Computed values

amorphous indium gallium zinc oxide with an atomic ratio of In:Ga:Zn = 1:1:2, O atom (bonded to 1 In, 1 Ga and 2 Zn; 2.76 Å from the defect) at two interstitial H from a split H2 (charge 0; as one H on metal and a hydroxyl; the metals nearest to either H are Zn at 1.6 Å, Zn at 2.5 Å, In at 2.6 Å, In at 2.6 Å and In at 2.8 Å) by DFT (r2SCAN) (remark: not checked against measurements; a learned potential made the glass; with the core hole its sign may differ) => O 1s XPS binding energy shift (initial-state approximation) referenced to the mean of all O sites in the defect-free film 0.33 eV, initial-state chemical shift of the O 1s XPS binding energy from the same atom's defect-free value -0.29 eV
amorphous indium gallium zinc oxide with an atomic ratio of In:Ga:Zn = 2:1:2, O atom (bonded to 1 Ga and 2 Zn; 3.44 Å from the defect) at an O vacancy (charge 0; the missing O was bonded to 2 In and 1 Zn; nearest metals In at 1.7 Å, In at 1.9 Å, Zn at 2.0 Å, Zn at 2.9 Å and Ga at 3.6 Å) by DFT (r2SCAN) (remark: not checked against measurements; a learned potential made the glass; with the core hole its sign may differ) => O 1s XPS binding energy shift (initial-state approximation) referenced to the mean of all O sites in the defect-free film 0.06 eV, initial-state chemical shift of the O 1s XPS binding energy from the same atom's defect-free value 0.02 eV
amorphous In-Ga oxide (In:Ga = 3:1), O atom (bonded to 1 In and 2 Ga; 2.80 Å from the defect) at an O vacancy holding one H (charge +1; as H on metal; the missing O was bonded to 3 In and 1 Ga; nearest metals Ga at 1.8 Å, In at 2.2 Å, In at 2.3 Å, In at 2.8 Å and Ga at 3.4 Å) by DFT (r2SCAN) (remark: not checked against measurements; a learned potential made the glass; without the cell's charged background, about 0.2 eV higher per unit of positive charge; with the core hole its sign may differ) => O 1s XPS binding energy shift (initial-state approximation) referenced to the mean of all O sites in the defect-free film -0.21 eV, initial-state chemical shift of the O 1s XPS binding energy from the same atom's defect-free value 0.07 eV
amorphous In-Ga-Zn oxide (In:Ga:Zn = 3:2:1), O atom (neighbours Ga at 1.86 Å (which has 4 O), Ga at 1.93 Å (5 O), In at 2.28 Å (6 O), In at 2.37 Å (6 O)), defect-free, quenched sample 8 by DFT (r2SCAN) (remark: not checked against measurements; a learned potential made the glass) => O 1s XPS binding energy shift (initial-state approximation) referenced to the mean of all O sites in the defect-free film 0.39 eV
amorphous indium gallium zinc oxide with an atomic ratio of In:Ga:Zn = 1:3:6, O atom (bonded to 1 In, 1 Ga and 2 Zn; 2.84 Å from the defect) at an O vacancy (charge 0; the missing O was bonded to 1 In, 1 Ga and 2 Zn; nearest metals Zn at 1.6 Å, Zn at 1.7 Å, In at 2.2 Å, Ga at 2.4 Å and Zn at 2.8 Å) by DFT (r2SCAN) (remark: not checked against measurements; a learned potential made the glass; with the core hole its sign may differ) => O 1s XPS binding energy shift (initial-state approximation) referenced to the mean of all O sites in the defect-free film -0.15 eV, initial-state chemical shift of the O 1s XPS binding energy from the same atom's defect-free value 0.00 eV
amorphous In-Ga oxide (In:Ga = 1:5), O atom (bonded to 3 Ga; 3.69 Å from the defect) at an O vacancy with two H 4.0 and 5.8 Å away (charge +2; as one H on metal and a hydroxyl; the missing O was bonded to 3 Ga; the metals nearest to the vacant site are Ga at 2.1 Å, Ga at 2.2 Å, Ga at 2.6 Å, Ga at 2.8 Å and Ga at 3.0 Å) by DFT (r2SCAN) (remark: not checked against measurements; a learned potential made the glass; includes a lasting rearrangement of the glass; without the cell's charged background, about 0.2 eV higher per unit of positive charge; with the core hole its sign may differ) => O 1s XPS binding energy shift (initial-state approximation) referenced to the mean of all O sites in the defect-free film 0.34 eV, initial-state chemical shift of the O 1s XPS binding energy from the same atom's defect-free value -0.29 eV
amorphous In-Ga-Zn oxide (In:Ga:Zn = 1:2:1), O atom (bonded to 1 In, 2 Ga and 1 Zn; to 2 In, 1 Ga and 1 Zn without the defect; 2.36 Å from the defect) at an O vacancy with one H 3.9 Å away (charge -1; as H on metal; the missing O was bonded to 1 In and 2 Ga; the metals nearest to the vacant site are In at 1.4 Å, Ga at 1.7 Å, Zn at 2.2 Å, Ga at 2.8 Å and Zn at 3.6 Å) by DFT (r2SCAN) (remark: not checked against measurements; a learned potential made the glass; metals trap two of the electrons, and in HSE06 such forms are almost never as stable as charge +1; without the cell's charged background, about 0.2 eV higher per unit of positive charge; with the core hole its sign may differ) => O 1s XPS binding energy shift (initial-state approximation) referenced to the mean of all O sites in the defect-free film -0.37 eV, initial-state chemical shift of the O 1s XPS binding energy from the same atom's defect-free value -0.29 eV
amorphous Ga-Zn oxide (Ga:Zn = 2:1), O atom (bonded to 2 Ga and 1 Zn; 2.77 Å from the defect) at interstitial H (charge +1; as a hydroxyl; nearest metals Zn at 2.3 Å, Ga at 2.4 Å, Ga at 2.9 Å, Zn at 3.0 Å and Ga at 3.1 Å) by DFT (r2SCAN) (remark: not checked against measurements; a learned potential made the glass; includes a lasting rearrangement of the glass; without the cell's charged background, about 0.2 eV higher per unit of positive charge; with the core hole its sign may differ) => O 1s XPS binding energy shift (initial-state approximation) referenced to the mean of all O sites in the defect-free film -0.10 eV, initial-state chemical shift of the O 1s XPS binding energy from the same atom's defect-free value -0.14 eV
amorphous Ga-Zn mixed oxide with a molar Ga-to-Zn ratio of 1:1, O atom (bonded to 1 Ga and 2 Zn; 3.83 Å from the defect) at interstitial H (charge +1; as a hydroxyl; nearest metals Zn at 2.5 Å, Ga at 2.5 Å, Zn at 2.5 Å, Zn at 2.6 Å and Ga at 2.8 Å) by DFT (r2SCAN) (remark: not checked against measurements; a learned potential made the glass; includes a lasting rearrangement of the glass; without the cell's charged background, about 0.2 eV higher per unit of positive charge; with the core hole its sign may differ) => O 1s XPS binding energy shift (initial-state approximation) referenced to the mean of all O sites in the defect-free film -0.14 eV, initial-state chemical shift of the O 1s XPS binding energy from the same atom's defect-free value -0.07 eV
amorphous In-Ga oxide (In:Ga = 1:1), O atom (bonded to 2 In and 1 Ga; 3.14 Å from the defect) at an O vacancy with one H 3.7 Å away (charge -1; as H on metal; the missing O was bonded to 1 In and 2 Ga; the metals nearest to the vacant site are In at 1.5 Å, In at 2.0 Å, In at 2.4 Å, In at 3.3 Å and Ga at 3.3 Å) by DFT (r2SCAN) (remark: not checked against measurements; a learned potential made the glass; it may ionize in a larger cell; metals trap two of the electrons, and in HSE06 such forms are almost never as stable as charge +1; without the cell's charged background, about 0.2 eV higher per unit of positive charge; with the core hole its sign may differ) => O 1s XPS binding energy shift (initial-state approximation) referenced to the mean of all O sites in the defect-free film 0.14 eV, initial-state chemical shift of the O 1s XPS binding energy from the same atom's defect-free value 0.12 eV
amorphous indium gallium zinc oxide with an atomic ratio of In:Ga:Zn = 1:3:2, O atom (bonded to 2 In and 1 Ga; 3.01 Å from the defect) at interstitial H (charge -1; as H on metal; nearest metals Zn at 1.8 Å, In at 2.0 Å, Zn at 2.0 Å, Ga at 3.1 Å and Zn at 3.6 Å) by DFT (r2SCAN) (remark: not checked against measurements; a learned potential made the glass; usually not the lowest form at this charge; includes a lasting rearrangement of the glass; without the cell's charged background, about 0.2 eV higher per unit of positive charge; with the core hole its sign may differ) => O 1s XPS binding energy shift (initial-state approximation) referenced to the mean of all O sites in the defect-free film 0.13 eV, initial-state chemical shift of the O 1s XPS binding energy from the same atom's defect-free value 0.11 eV
amorphous indium gallium zinc oxide with an atomic ratio of In:Ga:Zn = 2:3:1, O atom (bonded to 1 In, 2 Ga and 1 Zn; 3.01 Å from the defect) at an O vacancy (charge 0; the missing O was bonded to 2 In and 1 Ga; nearest metals Ga at 1.5 Å, In at 1.7 Å, In at 2.5 Å, Ga at 2.8 Å and Zn at 3.1 Å) by DFT (r2SCAN) (remark: not checked against measurements; a learned potential made the glass; with the core hole its sign may differ) => O 1s XPS binding energy shift (initial-state approximation) referenced to the mean of all O sites in the defect-free film 0.96 eV, initial-state chemical shift of the O 1s XPS binding energy from the same atom's defect-free value -0.09 eV
amorphous In-Ga mixed oxide with a molar In-to-Ga ratio of 1:2, O atom (bonded to 2 Ga; to 1 In and 2 Ga without the defect; 1.37 Å from the defect) at interstitial H (charge -1; as a hydroxyl; nearest metals Ga at 2.4 Å, Ga at 2.4 Å, Ga at 2.5 Å, Ga at 2.7 Å and In at 2.9 Å) by DFT (r2SCAN) (remark: not checked against measurements; a learned potential made the glass; metals trap two of the electrons, and in HSE06 such forms are almost never as stable as charge +1; includes a lasting rearrangement of the glass; without the cell's charged background, about 0.2 eV higher per unit of positive charge; with the core hole its sign may differ) => O 1s XPS binding energy shift (initial-state approximation) referenced to the mean of all O sites in the defect-free film 0.14 eV, initial-state chemical shift of the O 1s XPS binding energy from the same atom's defect-free value 0.24 eV
amorphous indium gallium zinc oxide with an atomic ratio of In:Ga:Zn = 10:1:1, O atom (bonded to 4 In; 3.05 Å from the defect) at interstitial H (charge +1; as a hydroxyl; nearest metals In at 2.7 Å, In at 2.7 Å, In at 2.7 Å, In at 3.2 Å and In at 3.2 Å) by DFT (r2SCAN) (remark: not checked against measurements; a learned potential made the glass; the structure isn't a minimum in HSE06; without the cell's charged background, about 0.2 eV higher per unit of positive charge; with the core hole its sign may differ) => O 1s XPS binding energy shift (initial-state approximation) referenced to the mean of all O sites in the defect-free film 0.20 eV, initial-state chemical shift of the O 1s XPS binding energy from the same atom's defect-free value 0.25 eV
Ga2O3 with an amorphous structure, O atom (of a hydroxyl; neighbours Ga at 1.99 Å (which has 5 O), Ga at 2.04 Å (5 O), Ga at 2.04 Å (5 O); H at 1.011 Å; 1.01 Å from the defect) at interstitial H (charge -1; as a hydroxyl; nearest metals Ga at 2.4 Å, Ga at 2.5 Å, Ga at 2.6 Å, Ga at 2.6 Å and Ga at 2.9 Å) by DFT (r2SCAN) (remark: not checked against measurements; a learned potential made the glass; metals trap two of the electrons; includes a lasting rearrangement of the glass; without the cell's charged background, about 0.2 eV higher per unit of positive charge; with the core hole its sign may differ) => O 1s XPS binding energy shift (initial-state approximation) referenced to the mean of all O sites in the defect-free film -0.22 eV, initial-state chemical shift of the O 1s XPS binding energy from the same atom's defect-free value -0.55 eV
amorphous Ga-Zn mixed oxide with a molar Ga-to-Zn ratio of 5:1, O atom (neighbours Ga at 1.81 Å (which has 4 O), Ga at 1.88 Å (4 O), Ga at 1.88 Å (5 O)), defect-free, quenched sample 5 by DFT (r2SCAN) (remark: not checked against measurements; a learned potential made the glass) => O 1s XPS binding energy shift (initial-state approximation) referenced to the mean of all O sites in the defect-free film -0.02 eV
amorphous In-Zn mixed oxide with a molar In-to-Zn ratio of 5:1, O atom (bonded to 4 In; 3.06 Å from the defect) at an O vacancy holding one H (charge -1; as H on metal; the missing O was bonded to 4 In; nearest metals In at 1.9 Å, In at 2.0 Å, In at 2.3 Å, In at 2.9 Å and Zn at 3.7 Å) by DFT (r2SCAN) (remark: not checked against measurements; a learned potential made the glass; it may ionize in a larger cell; metals trap two of the electrons, and in HSE06 such forms are almost never as stable as charge +1; without the cell's charged background, about 0.2 eV higher per unit of positive charge; with the core hole its sign may differ) => O 1s XPS binding energy shift (initial-state approximation) referenced to the mean of all O sites in the defect-free film -0.50 eV, initial-state chemical shift of the O 1s XPS binding energy from the same atom's defect-free value -0.37 eV
a-InGaZnO4 model prepared by cooling at 270 K/ps, O atom (bonded to 2 In, 1 Ga and 1 Zn; 3.92 Å from the defect) at an O vacancy with one H 4.0 Å away (charge +1; as H on metal; the missing O was bonded to 1 In and 2 Zn; the metals nearest to the vacant site are Zn at 1.8 Å, In at 2.2 Å, Zn at 2.3 Å, In at 2.8 Å and Ga at 3.1 Å) by DFT (r2SCAN) (remark: not checked against measurements; a learned potential made the glass; includes a lasting rearrangement of the glass; without the cell's charged background, about 0.2 eV higher per unit of positive charge; with the core hole its sign may differ) => O 1s XPS binding energy shift (initial-state approximation) referenced to the mean of all O sites in the defect-free film -0.01 eV, initial-state chemical shift of the O 1s XPS binding energy from the same atom's defect-free value -0.06 eV
amorphous In-Zn mixed oxide with a molar In-to-Zn ratio of 1:2, O atom (bonded to 1 In and 3 Zn; 3.43 Å from the defect) at an O vacancy with one H 2.4 Å away (charge -1; as H on metal; the missing O was bonded to 2 In and 2 Zn; the metals nearest to the vacant site are In at 1.8 Å, Zn at 2.2 Å, In at 2.4 Å, Zn at 2.4 Å and Zn at 3.5 Å) by DFT (r2SCAN) (remark: not checked against measurements; a learned potential made the glass; it may ionize in a larger cell; metals trap two of the electrons, and in HSE06 such forms are almost never as stable as charge +1; without the cell's charged background, about 0.2 eV higher per unit of positive charge; with the core hole its sign may differ) => O 1s XPS binding energy shift (initial-state approximation) referenced to the mean of all O sites in the defect-free film -0.35 eV, initial-state chemical shift of the O 1s XPS binding energy from the same atom's defect-free value -0.04 eV
amorphous indium gallium zinc oxide with an atomic ratio of In:Ga:Zn = 4:1:1, O atom (of a hydroxyl; neighbours Ga at 2.05 Å (which has 6 O), In at 2.26 Å (5 O), In at 2.34 Å (6 O); H at 0.991 Å; 0.99 Å from the defect) at interstitial H (charge +1; as a hydroxyl; nearest metals Ga at 2.7 Å, In at 2.7 Å, In at 2.8 Å, In at 2.9 Å and In at 3.0 Å) by DFT (r2SCAN) (remark: not checked against measurements; a learned potential made the glass; includes a lasting rearrangement of the glass; without the cell's charged background, about 0.2 eV higher per unit of positive charge; with the core hole its sign may differ) => O 1s XPS binding energy shift (initial-state approximation) referenced to the mean of all O sites in the defect-free film 1.12 eV, initial-state chemical shift of the O 1s XPS binding energy from the same atom's defect-free value 1.22 eV
amorphous In-Zn mixed oxide with a molar In-to-Zn ratio of 1:5, O atom (bonded to 1 In and 3 Zn; to 1 In and 2 Zn without the defect; 2.95 Å from the defect) at an O vacancy holding two H (charge 0; as two H on metals; the missing O was bonded to 4 Zn; nearest metals Zn at 1.9 Å, Zn at 1.9 Å, Zn at 2.3 Å, Zn at 2.4 Å and Zn at 3.1 Å) by DFT (r2SCAN) (remark: not checked against measurements; a learned potential made the glass; with the core hole its sign may differ) => O 1s XPS binding energy shift (initial-state approximation) referenced to the mean of all O sites in the defect-free film -0.17 eV, initial-state chemical shift of the O 1s XPS binding energy from the same atom's defect-free value 0.20 eV
amorphous Ga-Zn mixed oxide with a molar Ga-to-Zn ratio of 1:2, O atom (bonded to 1 Ga and 2 Zn; to 1 Ga and 3 Zn without the defect; 3.84 Å from the defect) at interstitial H (charge +1; as a hydroxyl; nearest metals Ga at 2.4 Å, Zn at 2.5 Å, Zn at 2.5 Å, Zn at 2.7 Å and Zn at 2.7 Å) by DFT (r2SCAN) (remark: not checked against measurements; a learned potential made the glass; includes a lasting rearrangement of the glass; without the cell's charged background, about 0.2 eV higher per unit of positive charge; with the core hole its sign may differ) => O 1s XPS binding energy shift (initial-state approximation) referenced to the mean of all O sites in the defect-free film -0.29 eV, initial-state chemical shift of the O 1s XPS binding energy from the same atom's defect-free value -0.43 eV
amorphous indium gallium zinc oxide with an atomic ratio of In:Ga:Zn = 3:1:1, O atom (neighbours In at 2.03 Å (which has 6 O), In at 2.05 Å (6 O), In at 2.10 Å (6 O)), defect-free, quenched sample 8 by DFT (r2SCAN) (remark: not checked against measurements; a learned potential made the glass) => O 1s XPS binding energy shift (initial-state approximation) referenced to the mean of all O sites in the defect-free film -0.67 eV
amorphous In-Zn mixed oxide with a molar In-to-Zn ratio of 2:1, O atom (bonded to 4 In; 3.93 Å from the defect) at an O vacancy holding one H (charge +1; as H on metal; the missing O was bonded to 3 In and 1 Zn; nearest metals Zn at 2.0 Å, In at 2.1 Å, In at 2.2 Å, In at 2.8 Å and In at 3.5 Å) by DFT (r2SCAN) (remark: not checked against measurements; a learned potential made the glass; without the cell's charged background, about 0.2 eV higher per unit of positive charge; with the core hole its sign may differ) => O 1s XPS binding energy shift (initial-state approximation) referenced to the mean of all O sites in the defect-free film 0.23 eV, initial-state chemical shift of the O 1s XPS binding energy from the same atom's defect-free value -0.07 eV
In2O3 with an amorphous structure, O atom (bonded to 3 In; 3.61 Å from the defect) at interstitial H (charge -1; as H on metal; nearest metals In at 1.7 Å, In at 3.1 Å, In at 3.1 Å, In at 3.2 Å and In at 3.5 Å) by DFT (r2SCAN) (remark: not checked against measurements; a learned potential made the glass; usually not the lowest form at this charge; includes a lasting rearrangement of the glass; without the cell's charged background, about 0.2 eV higher per unit of positive charge; with the core hole its sign may differ) => O 1s XPS binding energy shift (initial-state approximation) referenced to the mean of all O sites in the defect-free film -0.19 eV, initial-state chemical shift of the O 1s XPS binding energy from the same atom's defect-free value -0.08 eV
amorphous indium gallium zinc oxide with an atomic ratio of In:Ga:Zn = 1:4:1, O atom (bonded to 4 Ga; 3.91 Å from the defect) at an O vacancy holding two H (charge +2; as one H on metal and a hydroxyl; the missing O was bonded to 2 Ga and 1 Zn; nearest metals Ga at 1.9 Å, Ga at 2.2 Å, Zn at 2.6 Å, Ga at 3.0 Å and Ga at 3.6 Å) by DFT (r2SCAN) (remark: not checked against measurements; a learned potential made the glass; without the cell's charged background, about 0.2 eV higher per unit of positive charge; with the core hole its sign may differ) => O 1s XPS binding energy shift (initial-state approximation) referenced to the mean of all O sites in the defect-free film 1.01 eV, initial-state chemical shift of the O 1s XPS binding energy from the same atom's defect-free value 0.23 eV
amorphous In-Ga mixed oxide with a molar In-to-Ga ratio of 2:1, O atom (neighbours Ga at 1.91 Å (which has 4 O), In at 2.15 Å (4 O), In at 2.23 Å (6 O), In at 2.30 Å (5 O); 2.61 Å from the defect) at an O vacancy with one H 2.6 Å away (charge -1; as H on metal; the missing O was bonded to 3 In and 1 Ga; the metals nearest to the vacant site are In at 1.7 Å, Ga at 2.2 Å, In at 2.2 Å, Ga at 2.5 Å and Ga at 3.5 Å) by DFT (r2SCAN) (remark: not checked against measurements; a learned potential made the glass; metals trap two of the electrons, and in HSE06 such forms are almost never as stable as charge +1; without the cell's charged background, about 0.2 eV higher per unit of positive charge; with the core hole its sign may differ) => O 1s XPS binding energy shift (initial-state approximation) referenced to the mean of all O sites in the defect-free film 0.45 eV, initial-state chemical shift of the O 1s XPS binding energy from the same atom's defect-free value 0.67 eV